WC gives the (010) surface of Sn2Ge3S2Se3 (space group Cm) (4.0 Å film) an ionisation energy of 4.77 eV. HISS predicts that the (010) surface plane of monoclinic Na2UO3 (space group C2/m) (10.2 Å thick film) has an ionisation energy of 2.79 eV. HSE06+D3 gives a sheet of PoHgSe2 (space group C2/m) (4 layers) an ionisation energy of 5.36 eV. HSE06 predicts that the (001) surface of Zn2ZrF8 (space group C2/m) (8.5 Å film) has an ionisation energy of 9.86 eV. r2SCAN gives the (101) surface plane of tetragonal Hg2SiS4 (space group I-42m) (10.1 Å thick film) an ionisation energy of 6.43 eV. MS-B86bl predicts that a two-dimensional (2D) nanosheet of triclinic Ti2PdS6 (space group P-1) (1 ML) has an ionisation energy of 5.48 eV. PBEsol gives the (010) surface of HCdOF (space group Pmn21) (11.0 Å film) an ionisation energy of 6.87 eV. HISS predicts that a two-dimensional (2D) nanosheet of rhombohedral MnC2O6 (space group R-3) (2-layer) has an ionisation energy of 9.80 eV. LDA+U predicts that the (001) surface plane of monoclinic Al2V2O7 (space group C2/c) (14.5 Å thick film) has an ionisation energy of 5.29 eV. HISS gives a (001) film of CaO2 (about 14 Å thick, with Ba for the outermost Ca) an ionisation energy of 2.66 eV. r2SCAN gives the (001) surface plane of tetragonal K2TlVSe4 (space group I-42m) (11.4 Å thick film) an ionisation energy of 5.56 eV. HSE06 gives the (001) surface plane of scheelite-type thulium orthovanadate (5.5 Å thick film) an ionisation energy of 8.52 eV. TM predicts that the (010) surface of Ag2CdSiS3Te (space group Cm) (15.7 Å film) has an ionisation energy of 5.69 eV. HSE06 predicts that the (100) surface plane of orthorhombic Ag2GeO3 (silver metagermanate) (space group Cmc21) (9.7 Å thick film) has an ionisation energy of 6.57 eV. HSE06 gives the (010) surface plane of monoclinic RbGaP (space group C2/m) (4.0 Å thick film) an ionisation energy of 2.36 eV. r2SCAN gives the (11-20) surface of KCaSbI6 (space group P312) (7.8 Å film) an ionisation energy of 6.43 eV.